DFT results

Al2SiTe (space group I-42d), temperature: 600, carriers: electrons, doping: 19
functional: strained cells' stresses (r2SCAN+rVV10)
P-wave modulus (AMSET input): 103 GPa

Hg2Zn2Te3Se (space group C2)
functional: r2SCAN+rVV10
bulk elastic modulus: 50 GPa